First-principles data

## oxygen vacancy containing a single hydrogen atom, low-density amorphous InGaZnO4, 5.24 g/cc, defect charge +1, Ga–H bond of 1.57 Å, H to nearest O 2.76 Å
r2SCAN meta-GGA results
remark: a learned potential made the glass; this method's wavenumbers just missed their lab check
maximum harmonic vibrational wavenumber of H: 1865 cm-1
net atomic charge of H from Bader analysis: -0.40 e